Calculated properties

* zinc-blende boron nitride, B-site Cr, charge -1, spin 2, about Cs symmetry, nucleus: N with 3 B at 1.50 to 1.51 Å and 1 Cr at 1.84 Å, 1.84 Å from the atom with the most spin: PBEsol on HSE06 geometries isotropic ¹⁴N hyperfine coupling a -2.55 MHz, axial ¹⁴N hyperfine coupling b (A∥ = a + 2b) -0.44 MHz, quadrupole coupling eQVzz/h of ¹⁴N -1.39 MHz, net spin on the atom (in its Voronoi cell) 0.036 electrons
* wurtzite AlN (space group P63mc), Mg on Al's site next to interstitial H, charge +1, spin 1/2, about Cs symmetry, nucleus: N with 3 Al at 1.85 to 1.88 Å and 1 Mg at 1.98 Å, 3.29 Å from the atom with the most spin, mean of 2 alike: HSE06 hybrid DFT isotropic ¹⁴N hyperfine coupling a 2.52 MHz, axial ¹⁴N hyperfine coupling b (A∥ = a + 2b) 3.22 MHz, quadrupole coupling eQVzz/h of ¹⁴N 0.51 MHz, field-gradient asymmetry η 0.77, net spin on the atom (in its Voronoi cell) 0.060 electrons, net s spin on the atom (in its PAW sphere) 0.002 electrons